When the reaction N(CH3)2* → CH3NCH2* + H* on Al-terminated Al3Ta(110) precovered with 8.6 O per nm² (1.4 nm² cell) is calculated with harmonic transition-state theory on optB88-vdW//rev-vdW-DF2 (remark: the same calculation in rev-vdW-DF2 missed its lab check on clean surfaces' barriers; the surface itself rearranges; the layer rearranges into a lower form than its reference; the layer has a lower arrangement that the search missed; counts from the reactant's rearranged layer; the search may have missed a lower arrangement of the layer), the log10 of the forward rate constant in s⁻¹ (200 °C) is -2.2, the log10 of the forward rate constant in s⁻¹ (300 °C) is 0.7 and the log10 of the forward rate constant in s⁻¹ (400 °C) is 2.6. When the reaction O-AlMeCl* + H2O2 → O-AlCl(OMe)* + H2O (oxidant's insertion; following O-H* + AlMe2Cl → O-AlMeCl* + CH4; the grafted Al is bonded to one O and two OH of the surface) on (0001) surface of α-Al₂O₃, hydroxylated with 15.3 bridging OH per nm² (simulation box cross-sectional area: 1.37 nm2) is calculated with transition-state theory on rev-vdW-DF2//r²SCAN+rVV10 (remark: not checked against measurements; a structure isn't fully relaxed), the log10 of the rate of crossing the barrier in s⁻¹ (from the gas at 1 Torr, per free site, 200 °C) is 4.1, the log10 of the rate of crossing the barrier in s⁻¹ (from the gas at 1 Torr, per free site, 300 °C) is 3.5, the log10 of the rate of crossing the barrier in s⁻¹ (from the gas at 1 Torr, per free site, 400 °C) is 3.1, the log10 of the rate constant of crossing the barrier in s⁻¹ (from the adsorbed state, 100 °C) is 7.4, the log10 of the rate constant of crossing the barrier in s⁻¹ (from the adsorbed state, 200 °C) is 8.5 and the log10 of the rate constant of crossing the barrier in s⁻¹ (from the adsorbed state, 300 °C) is 9.3. When a La-on-Hf substitution neighboring a W-on-Hf substitution (LaHf–WHf) in baddeleyite-type hafnium dioxide (most stable configuration of each charge state) is calculated with DD-r²SCAN (remark: not checked against measurements), the transition level above valence band (0/-1) is 4.09 eV, the pressure coefficient of the transition level's height above the valence band (0/-1) is 29 meV/GPa and the pressure coefficient of the transition level's depth below the conduction band (0/-1) is -21 meV/GPa. When Br atom transfer from adsorbed MoO₂Br to the Si-terminated Mo₅Si₃(110) surface, leaving MoO₂* is calculated with rev-vdW-DF2 (remark: this method missed its lab check; no saddle, and the path may rise further), the energy of the proposed path's top above the adsorbed reactant is 0.40 eV. We ran HSE06 on Hf at an interstitial site (Hfᵢ) in anatase (titania) (lowest-energy structure on the migration pathway) (remark: not checked against measurements) and found that its lowest principal value of the elastic dipole (positive if it expands the crystal) (charge +4, Fermi level at the valence band top) is 27.8 eV, its middle principal value of the elastic dipole (positive if it expands the crystal) (charge +4, Fermi level at the valence band top) is 37.9 eV and its highest principal value of the elastic dipole (positive if it expands the crystal) (charge +4, Fermi level at the valence band top) is 40.1 eV. When a Ta-on-Sn substitution (TaSn) in tetragonal rutile stannic oxide (most stable configuration of each charge state) is calculated with r2SCAN (remark: not checked against measurements), the relaxation volume (charge +1, Fermi level at the valence band top) is -2.5 Å³, the relaxation volume (charge +1, Fermi level at the conduction band bottom) is 6.1 Å³, the slope of the formation energy with tensile biaxial strain in the (001) plane (charge +1, Fermi level at the valence band top) is 32 meV/% and the slope of the formation energy with tensile strain under uniaxial stress along [100] (charge +1, Fermi level at the valence band top) is 6 meV/%. When W–O bond cleavage in WO₂(OH)-OWO₂OH (a cluster model of WO₃) by Cl⁻ in aqueous solution (pathway with the entering group first bound to the metal, at 1 M etchant with 3 more explicit waters) is calculated with ωB97M-V/SMD//B3LYP-D4 (remark: this method missed its lab check; no saddle was found, so a constrained structure stands in for it; includes the metal's uptake of water; the metal may hold too few waters; forms with a further bridge, which can be much lower, were left out), the electronic energy of the second transition state relative to the separated reactants (W-O breaks) is -79.2 kJ/mol. When the band of the antisymmetric C-H stretch of CH3 bonded to three Rh (2 modes per cell) at the reacting site after the step InMe3 → InMe2* + Me* on bare Rh(111) surface (computational cell 1.0 nm² in area) is calculated with r²SCAN+rVV10 (remark: the product may have lower forms), the mean length of the stretching bonds is 1.117 Å and the Cartesian force constant between the bond's two atoms (along the bond) is 24.5 eV/Å². When Hf migration by the vacancy mechanism in IrO2 (P42/mnm) (on Ir's site, paired with a vacancy of Ir) is calculated with PBEsol on r²SCAN geometries (remark: not checked against measurements; a structure wasn't relaxed in its final electronic state), the solute-vacancy binding energy (positive if they attract) is 0.14 eV. When the reaction O-SiH2(NEt2)* + O3 → O-SiH2(NEtCHMe-OOOH)* (oxidant's insertion; following O-H* + SiH2(NEt2)2 → O-SiH2(NEt2)* + HNEt2; the grafted Si is bonded to one O of the surface) on α-cristobalite SiO2(101) with 4.9 single silanols per nm² (1.63 nm² cell) is calculated with r²SCAN+rVV10 (remark: not checked against measurements; an electron probably moves on adsorption; the surface has already gained unpaired spins), the adsorption energy before reaction (negative if bound) is -0.51 eV. When the reaction CH3CH2I* → C2H5* + I* on Mo(110) precovered with 5.3 I per nm² (1.12 nm² cell) is calculated with harmonic transition-state theory on RPBE//rev-vdW-DF2 (remark: any barrier to entering the layer is left out), the log10 of the reaction probability per collision from the gas (300 °C, if the layer doesn't block it) is -14.8. We ran CCSD(T)//ωB97X-D3(BJ) on the gas-phase conversion of TiFI₃ to TiF₂I₂ via protonolysis by HF with release of HI (remark: the same calculation in ωB97M-V missed its lab check on transition metals' reaction enthalpies) and found that its reaction enthalpy at 298 K is -17.8 kJ/mol. When the fcc copper (111) junction containing 15.1 oxygen atoms per square nanometre at the interface (stacking from bottom to top, close-packed rows parallel, leads aligned) is calculated with r2SCAN (remark: an idealized interface), the mean Bader charge of the interlayer's O atoms is -1.10 e and the shortest O-Cu distance is 1.82 Å. When O at an interstitial site (Oᵢ) in V₂N (divanadium nitride) (P3̄1m, #162) (most favorable position, O surrounded by 6 V and 2 N atoms, with respect to O in gaseous O₂) is calculated with r2SCAN (remark: not checked against measurements), the solution energy (without zero-point energy) is -2.38 eV and the solution energy (with zero-point energy) is -2.34 eV. We ran HSE06 on r²SCAN geometries on As-site N at the 30° Ga-core Shockley partial in GaAs (gallium(III) arsenide) (F4̄3m, #216) (Burgers vector 1/6⟨112⟩, line along ⟨110⟩, glide plane (111), core structure: glide set, with its core atoms paired along the line, one defect per 16.0 Å of line) (remark: the same calculation in r2SCAN missed its lab check in Si) and found that its binding energy to the dislocation (positive if they attract, Fermi level 0.42 eV above the valence band) is 0.52 eV and its binding energy to the dislocation (positive if they attract, Fermi level 1.27 eV above the valence band) is 0.47 eV. We ran r2SCAN on GaSb (F-43m) with Ge on 1.56% of the Ga sites (2.7×10²⁰ cm⁻³) (periodic array of neutral dopants, at the undoped r2SCAN+rVV10 lattice, no spin-orbit coupling) (remark: the same calculation in HSE06 missed its lab check) and found that its rise of the absorption edge (undoped host with as many electrons in rigid bands) is 0.456 eV, its optical effective mass (undoped host with as many electrons in rigid bands) is 0.153 m_e and its unscreened plasma energy (undoped host with as many electrons in rigid bands) is 1.58 eV. When the reaction SiHCl2* → SiHCl* + Cl* (decomposition of an adsorbed fragment; the group's Cl moves to a surface Si atom that is bonded to its site, and its Si atom bonds to a surface Si atom that is bonded to its site) at neighbouring atoms of two dimers in one row (Si-SiHCl2 and Si-H) on otherwise uncovered silicon (001) surface with 2×1 periodicity (slab model with a 2.36 nm² lateral cell) is calculated with rev-vdW-DF2//r²SCAN+rVV10 (remark: not checked against measurements; the reference surface isn't in its lowest form; the reference surface relaxed to a lower form), the reaction energy is 0.07 eV and the reaction energy (to the product, at the best site found) is -0.70 eV. We ran PBEsol on HSE06 geometries on an Ir-on-Zr substitution (IrZr) in monoclinic zirconium oxide (charge +3, spin 2, about C1 symmetry, nucleus: Zr with 7 O at 2.04 to 2.26 Å, 3.23 Å from the atom with the most spin) (remark: not checked against measurements; not a gapped ground state in this method) and found that its quadrupole coupling eQVzz/h of ⁹¹Zr is 23.5 MHz. When perovskite CaTiO3 with 4 K for Ca and 4 Nb for Ti in 8 formula units (one quasi-random cell, stress-free, space group P1, pseudocubic axes a ≤ b ≤ c) is calculated with LDA (remark: not checked against measurements; the perovskite cell's tilts and polarity may come from its cation order), the largest deviation of a cell angle from 90° is 0.2 degrees. When interstitial hydrogen in amorphous indium silicon zinc oxide (In:Si:Zn = 3:1:2) (site average) is calculated with HSE06 (remark: a learned potential made the glass; not checked against measurements; in r2SCAN it would probably ionise first at some sites), the lowest single-hop barrier (charge -1, H moves among the metals) is 0.85 eV. We ran RPBE//rev-vdW-DF2 on adsorbed CHCHCHCHCHC on Pt(111) (remark: the same calculation in rev-vdW-DF2 missed its lab check) and found that its formation energy (against CH4(g) and H2(g)) is 8.09 eV. We ran rev-vdW-DF2 on an ordered monolayer of the thiol C12H26S (R-SH → RS* + ½ H2, R = dodecyl) on bare Pd(111) (4.36 molecules per nm², 2 per cell) (remark: this kind of calculation missed its lab check; r2SCAN+rVV10's magnetism here may be an artefact; such tilts were far too large) and found that its mean tilt of the tails from the surface normal is 40 degrees. We ran optB88-vdW//rev-vdW-DF2 on the reaction NH3* → NH2* + H* on Ir(211) precovered with 1.8 CH2CHCH2 per nm² (1.09 nm² cell) (remark: the same calculation in rev-vdW-DF2 missed its lab check on clean surfaces' barriers; any barrier to entering the layer is left out) and found that its energy of the transition state relative to the gas-phase reactant is -0.19 eV. We ran ωB97M-V/SMD//B3LYP-D4 on aqueous Ge-O scission with HF as the etching species (GeF₃-OSiH₃ cluster for SiGe oxide) (associative attack at 1 molar etchant, with 3 more water molecules included explicitly) (remark: this method missed its lab check; no saddle was found, so a constrained structure stands in for it) and found that its Gibbs energy of the first transition state relative to the separated reactants (Ge-F forms and 2 H transfers, 25 °C) is 30.1 kJ/mol.